Simulation summary

formula; case; experiment; functional; calculated electronic band gap [eV]
hexagonal delafossite YCuO2; biaxial ε_∥ = -1.2%, (10-10) plane; unstrained YCuO2 (phase not stated): optical gap = 3.5 eV; MVS; 2.90